{"compound": "Mg₂CdO₃", "space_group": "Immm", "method": "MACE-MPA-0 (machine-learned potential)", "atomic volume [Å³ per atom]": 11.1}